Calculated properties

crystal, space group, system, method, remark, result
m-ZrO₂, -, "tantalum–gallium complex (TaZr–GaZr), lowest-energy configuration for each charge state", DFT (r2SCAN), not checked against measurements, "lowest principal value of the force dipole tensor at defect charge q = 0 (positive when it dilates the crystal) -15.6 eV; median of the three elastic dipole tensor eigenvalues for the defect with charge 0 (positive when the crystal tends to expand) -9.2 eV; highest principal component of the elastic dipole tensor, P_max (charge state 0, positive for expansion of the host) -3.2 eV"
HfSiO4, I41/amd, "P on Si's site next to Ti on Hf's site, in its lowest form at each charge", DFT (r2SCAN), the supercell may bias an open shell's anisotropy; not checked against measurements, "lowest principal value of the force dipole tensor at defect charge q = 0 (positive when it dilates the crystal) -8.1 eV; median of the three elastic dipole tensor eigenvalues for the defect with charge 0 (positive when the crystal tends to expand) -3.7 eV; highest principal component of the elastic dipole tensor, P_max (charge state 0, positive for expansion of the host) -3.4 eV"
face-centered cubic Pt, -, substitutional phosphorus (PPt), DFT (PBEsol), this method missed its lab check, "lowest eigenvalue of the elastic dipole tensor (positive for lattice expansion) -0.7 eV; median of the three elastic dipole tensor eigenvalues (positive when the crystal tends to expand) -0.7 eV; P_1 (elastic dipole principal values ordered P_1 ≥ P_2 ≥ P_3, positive for dilatation of the crystal) 2.4 eV"
cubic BAs, -, "vacancy–beryllium complex (VB–BeB), lowest-energy configuration for each charge state", hybrid DFT (HSE06), the spin is unsure; not checked against measurements, "P_min (q = -1, E_F at VBM), lowest principal value of the elastic dipole tensor P_ij (P > 0 for expansion) -12.0 eV; intermediate principal value of the force dipole tensor (elastic dipole, positive for dilation of the crystal) in the -1 charge state, E_F at the valence band top 3.8 eV; largest principal value of the elastic dipole tensor in charge state -1 with the Fermi level at the VBM (positive for lattice expansion) 14.0 eV"
θ-Al₂O₃, -, "silicon interstitial (Siᵢ), in the most stable geometry along its diffusion pathway", DFT (r2SCAN), not checked against measurements, "lowest principal value of the force dipole tensor at defect charge q = 0 (positive when it dilates the crystal) 7.0 eV; median of the three elastic dipole tensor eigenvalues for the defect with charge 0 (positive when the crystal tends to expand) 23.2 eV; highest principal component of the elastic dipole tensor, P_max (charge state 0, positive for expansion of the host) 47.2 eV"
monoclinic Ga₂O₃, -, "iron–chlorine complex (FeGa–ClO), lowest-energy configuration for each charge state", DD-r2SCAN, the supercell may bias an open shell's anisotropy; not checked against measurements, "lowest principal value of the force dipole tensor at defect charge q = 0 (positive when it dilates the crystal) 14.5 eV; median of the three elastic dipole tensor eigenvalues for the defect with charge 0 (positive when the crystal tends to expand) 17.3 eV; highest principal component of the elastic dipole tensor, P_max (charge state 0, positive for expansion of the host) 20.2 eV"
cubic ZnS, -, "bromine interstitial (Brᵢ), in the most stable geometry along its diffusion pathway", DFT (r2SCAN), not checked against measurements, "P_min (q = +1, E_F at VBM), lowest principal value of the elastic dipole tensor P_ij (P > 0 for expansion) 12.6 eV; intermediate principal value of the force dipole tensor (elastic dipole, positive for dilation of the crystal) in the +1 charge state, E_F at the valence band top 15.7 eV; largest principal value of the elastic dipole tensor in charge state +1 with the Fermi level at the VBM (positive for lattice expansion) 23.4 eV"
cubic GaP, -, "zinc–tellurium complex (ZnGa–TeP), lowest-energy configuration for each charge state", DD-r2SCAN, not checked against measurements, "lowest principal value of the force dipole tensor at defect charge q = 0 (positive when it dilates the crystal) 7.4 eV; median of the three elastic dipole tensor eigenvalues for the defect with charge 0 (positive when the crystal tends to expand) 8.3 eV; highest principal component of the elastic dipole tensor, P_max (charge state 0, positive for expansion of the host) 8.3 eV"
α-quartz SiO₂, -, "magnesium–fluorine complex (MgSi–FO), lowest-energy configuration for each charge state", hybrid DFT (HSE06), not checked against measurements, "P_min (q = -1, E_F at VBM), lowest principal value of the elastic dipole tensor P_ij (P > 0 for expansion) 1.1 eV; intermediate principal value of the force dipole tensor (elastic dipole, positive for dilation of the crystal) in the -1 charge state, E_F at the valence band top 2.3 eV; largest principal value of the elastic dipole tensor in charge state -1 with the Fermi level at the VBM (positive for lattice expansion) 7.9 eV"
4H-SiC, P63mc, "Ti on Si's site next to interstitial C, in its lowest form at each charge", DD-r2SCAN, not checked against measurements, "P_min (q = -1, E_F at VBM), lowest principal value of the elastic dipole tensor P_ij (P > 0 for expansion) 13.7 eV; intermediate principal value of the force dipole tensor (elastic dipole, positive for dilation of the crystal) in the -1 charge state, E_F at the valence band top 20.0 eV; largest principal value of the elastic dipole tensor in charge state -1 with the Fermi level at the VBM (positive for lattice expansion) 42.5 eV"
zinc-blende InP, "F4̄3m, no. 216", "substitutional gold on the indium site (AuIn), lowest-energy configuration for each charge state", hybrid DFT (HSE06), the spin is unsure, "lowest principal value of the force dipole tensor at defect charge q = 0 (positive when it dilates the crystal) -5.7 eV; median of the three elastic dipole tensor eigenvalues for the defect with charge 0 (positive when the crystal tends to expand) -5.1 eV; highest principal component of the elastic dipole tensor, P_max (charge state 0, positive for expansion of the host) 0.7 eV"
β-Si₃N₄, -, "germanium–boron complex (GeSi–BSi), lowest-energy configuration for each charge state", DFT (r2SCAN), the supercell may bias an open shell's anisotropy; not checked against measurements, "lowest principal value of the force dipole tensor at defect charge q = 0 (positive when it dilates the crystal) -8.8 eV; median of the three elastic dipole tensor eigenvalues for the defect with charge 0 (positive when the crystal tends to expand) -3.3 eV; highest principal component of the elastic dipole tensor, P_max (charge state 0, positive for expansion of the host) -1.3 eV"
cassiterite (SnO₂), -, "tantalum–nitrogen complex (TaSn–NO), lowest-energy configuration for each charge state", DFT (r2SCAN), not checked against measurements, "lowest principal value of the force dipole tensor at defect charge q = 0 (positive when it dilates the crystal) -1.9 eV; median of the three elastic dipole tensor eigenvalues for the defect with charge 0 (positive when the crystal tends to expand) -0.9 eV; highest principal component of the elastic dipole tensor, P_max (charge state 0, positive for expansion of the host) 1.9 eV"
rhombohedral AlLaO₃, "R3̄c, no. 167", "fluorine–calcium complex (FO–CaLa), lowest-energy configuration for each charge state", DFT (r2SCAN), "rough, as the host's stress is far from linear; depends on the cell's size; not checked against measurements", "lowest principal value of the force dipole tensor at defect charge q = 0 (positive when it dilates the crystal) -8.6 eV; median of the three elastic dipole tensor eigenvalues for the defect with charge 0 (positive when the crystal tends to expand) -7.3 eV; highest principal component of the elastic dipole tensor, P_max (charge state 0, positive for expansion of the host) 9.6 eV"
monoclinic HfO2, P21/c, "F on O's site next to In on Hf's site, in its lowest form at each charge", hybrid DFT (HSE06), the supercell may bias an open shell's anisotropy; not checked against measurements, "P_min (q = +1, E_F at VBM), lowest principal value of the elastic dipole tensor P_ij (P > 0 for expansion) 2.9 eV; intermediate principal value of the force dipole tensor (elastic dipole, positive for dilation of the crystal) in the +1 charge state, E_F at the valence band top 5.4 eV; largest principal value of the elastic dipole tensor in charge state +1 with the Fermi level at the VBM (positive for lattice expansion) 7.0 eV"
rutile GeO₂, -, "tantalum interstitial (Taᵢ), in the most stable geometry along its diffusion pathway", DD-r2SCAN, a rival form or path lies close; not checked against measurements, "P_min (q = +3, E_F at VBM), lowest principal value of the elastic dipole tensor P_ij (P > 0 for expansion) 45.8 eV; intermediate principal value of the force dipole tensor (elastic dipole, positive for dilation of the crystal) in the +3 charge state, E_F at the valence band top 58.2 eV; largest principal value of the elastic dipole tensor in charge state +3 with the Fermi level at the VBM (positive for lattice expansion) 61.2 eV"
Cu₂O (copper oxide), "Pn3̄m, no. 224", "sulfur interstitial (Sᵢ), in the most stable geometry along its diffusion pathway", DD-r2SCAN, a rival form or path lies close; the supercell may bias an open shell's anisotropy; depends on the cell's size; not checked against measurements, "lowest principal value of the force dipole tensor at defect charge q = 0 (positive when it dilates the crystal) 13.8 eV; median of the three elastic dipole tensor eigenvalues for the defect with charge 0 (positive when the crystal tends to expand) 15.6 eV; highest principal component of the elastic dipole tensor, P_max (charge state 0, positive for expansion of the host) 17.0 eV"
zinc-blende AlAs, F-43m, "interstitial B, in the lowest form on its migration path", DFT (PBEsol), a rival form or path lies close; not checked against measurements, "P_min (q = -1, E_F at VBM), lowest principal value of the elastic dipole tensor P_ij (P > 0 for expansion) 4.9 eV; intermediate principal value of the force dipole tensor (elastic dipole, positive for dilation of the crystal) in the -1 charge state, E_F at the valence band top 5.5 eV; largest principal value of the elastic dipole tensor in charge state -1 with the Fermi level at the VBM (positive for lattice expansion) 8.6 eV"
cubic ZnSe, -, "zinc–selenium divacancy (VZn–VSe), lowest-energy configuration for each charge state", hybrid DFT (HSE06), not checked against measurements, "lowest principal value of the force dipole tensor at defect charge q = 0 (positive when it dilates the crystal) -0.4 eV; median of the three elastic dipole tensor eigenvalues for the defect with charge 0 (positive when the crystal tends to expand) 2.0 eV; highest principal component of the elastic dipole tensor, P_max (charge state 0, positive for expansion of the host) 2.0 eV"
alpha-GaN, -, "beryllium–manganese complex (Beᵢ–Mn_Ga), lowest-energy configuration for each charge state", DD-r2SCAN, the pair may not be bound; not checked against measurements, "P_min (q = +3, E_F at VBM), lowest principal value of the elastic dipole tensor P_ij (P > 0 for expansion) 6.1 eV; intermediate principal value of the force dipole tensor (elastic dipole, positive for dilation of the crystal) in the +3 charge state, E_F at the valence band top 9.8 eV; largest principal value of the elastic dipole tensor in charge state +3 with the Fermi level at the VBM (positive for lattice expansion) 16.4 eV"
ZnTe, F-43m, "vacancy of Te next to a vacancy of Te, in its lowest form at each charge", DFT (r2SCAN), not checked against measurements, "P_min (q = +2, E_F at VBM), lowest principal value of the elastic dipole tensor P_ij (P > 0 for expansion) 3.5 eV; intermediate principal value of the force dipole tensor (elastic dipole, positive for dilation of the crystal) in the +2 charge state, E_F at the valence band top 7.2 eV; largest principal value of the elastic dipole tensor in charge state +2 with the Fermi level at the VBM (positive for lattice expansion) 8.4 eV"
HfZrO4, Pc, "Sr on Hf's site next to Ta on Hf's site, an ordered alloy, in its lowest form at each charge", DD-r2SCAN, the spin is unsure; the pair may not be bound; not checked against measurements, "P_min (q = -3, E_F at VBM), lowest principal value of the elastic dipole tensor P_ij (P > 0 for expansion) 12.8 eV; intermediate principal value of the force dipole tensor (elastic dipole, positive for dilation of the crystal) in the -3 charge state, E_F at the valence band top 20.8 eV; largest principal value of the elastic dipole tensor in charge state -3 with the Fermi level at the VBM (positive for lattice expansion) 34.2 eV"
C, "Fd3̄m, no. 227", "carbon–tin complex (Cᵢ–Sn_C), lowest-energy configuration for each charge state", DFT (r2SCAN), depends on the cell's size; the spin is unsure, "lowest principal value of the force dipole tensor at defect charge q = 0 (positive when it dilates the crystal) 55.6 eV; median of the three elastic dipole tensor eigenvalues for the defect with charge 0 (positive when the crystal tends to expand) 64.5 eV; highest principal component of the elastic dipole tensor, P_max (charge state 0, positive for expansion of the host) 111.4 eV"
zinc-blende GaAs, F-43m, "vacancy of Ga next to interstitial H, in its lowest form at each charge", hybrid DFT (HSE06), -, "P_min (q = -2, E_F at VBM), lowest principal value of the elastic dipole tensor P_ij (P > 0 for expansion) -4.7 eV; intermediate principal value of the force dipole tensor (elastic dipole, positive for dilation of the crystal) in the -2 charge state, E_F at the valence band top -2.9 eV; largest principal value of the elastic dipole tensor in charge state -2 with the Fermi level at the VBM (positive for lattice expansion) -2.9 eV"
Ge-I, -, "fluorine–gallium complex (Fᵢ–Ga_Ge), lowest-energy configuration for each charge state", DFT (r2SCAN), -, "lowest principal value of the force dipole tensor at defect charge q = 0 (positive when it dilates the crystal) 4.5 eV; median of the three elastic dipole tensor eigenvalues for the defect with charge 0 (positive when the crystal tends to expand) 4.8 eV; highest principal component of the elastic dipole tensor, P_max (charge state 0, positive for expansion of the host) 13.5 eV"
α-BeO, -, "hafnium interstitial (Hfᵢ), in the most stable geometry along its diffusion pathway", DFT (PBEsol), a rival form or path lies close; not checked against measurements, "P_min (q = +2, E_F at VBM), lowest principal value of the elastic dipole tensor P_ij (P > 0 for expansion) 27.9 eV; intermediate principal value of the force dipole tensor (elastic dipole, positive for dilation of the crystal) in the +2 charge state, E_F at the valence band top 30.0 eV; largest principal value of the elastic dipole tensor in charge state +2 with the Fermi level at the VBM (positive for lattice expansion) 42.1 eV"
hcp Co, -, "platinum–vacancy pair (VCo–PtCo), in the most stable geometry along its diffusion pathway", RPBE, a rival form or path lies close; this method missed its lab check, "lowest eigenvalue of the elastic dipole tensor (positive for lattice expansion) 1.3 eV; median of the three elastic dipole tensor eigenvalues (positive when the crystal tends to expand) 3.8 eV; P_1 (elastic dipole principal values ordered P_1 ≥ P_2 ≥ P_3, positive for dilatation of the crystal) 4.1 eV"
diamond cubic Si, "Fd3̄m, no. 227", "selenium–indium complex (SeSi–InSi), lowest-energy configuration for each charge state", DD-r2SCAN, -, "P_min (q = +1, E_F at VBM), lowest principal value of the elastic dipole tensor P_ij (P > 0 for expansion) 8.9 eV; intermediate principal value of the force dipole tensor (elastic dipole, positive for dilation of the crystal) in the +1 charge state, E_F at the valence band top 10.4 eV; largest principal value of the elastic dipole tensor in charge state +1 with the Fermi level at the VBM (positive for lattice expansion) 10.4 eV"
MgO (magnesium oxide), "Fm3̄m, no. 225", "hydrogen–gallium complex (Hᵢ–Ga_Mg), lowest-energy configuration for each charge state", hybrid DFT (HSE06), not checked against measurements, "P_min (q = -2, E_F at VBM), lowest principal value of the elastic dipole tensor P_ij (P > 0 for expansion) 27.1 eV; intermediate principal value of the force dipole tensor (elastic dipole, positive for dilation of the crystal) in the -2 charge state, E_F at the valence band top 27.4 eV; largest principal value of the elastic dipole tensor in charge state -2 with the Fermi level at the VBM (positive for lattice expansion) 27.4 eV"
anatase TiO2, I41/amd, "interstitial S, in the lowest form on its migration path", DFT (r2SCAN), not checked against measurements, "P_min (q = +2, E_F at VBM), lowest principal value of the elastic dipole tensor P_ij (P > 0 for expansion) 10.9 eV; intermediate principal value of the force dipole tensor (elastic dipole, positive for dilation of the crystal) in the +2 charge state, E_F at the valence band top 18.8 eV; largest principal value of the elastic dipole tensor in charge state +2 with the Fermi level at the VBM (positive for lattice expansion) 21.8 eV"
wurtzite AlN, "P6₃mc, no. 186", "yttrium–boron complex (YAl–BAl), lowest-energy configuration for each charge state", DD-r2SCAN, not checked against measurements, "P_min (q = +1, E_F at VBM), lowest principal value of the elastic dipole tensor P_ij (P > 0 for expansion) 4.1 eV; intermediate principal value of the force dipole tensor (elastic dipole, positive for dilation of the crystal) in the +1 charge state, E_F at the valence band top 12.0 eV; largest principal value of the elastic dipole tensor in charge state +1 with the Fermi level at the VBM (positive for lattice expansion) 18.5 eV"
bixbyite In2O3, Ia-3, "interstitial vanadium (V, which isn't a vacancy), in the lowest form on its migration path", DFT (PBEsol), the supercell may bias an open shell's anisotropy; a doubtful electronic state; not checked against measurements, "P_min (q = +3, E_F at VBM), lowest principal value of the elastic dipole tensor P_ij (P > 0 for expansion) 13.8 eV; intermediate principal value of the force dipole tensor (elastic dipole, positive for dilation of the crystal) in the +3 charge state, E_F at the valence band top 15.3 eV; largest principal value of the elastic dipole tensor in charge state +3 with the Fermi level at the VBM (positive for lattice expansion) 22.4 eV"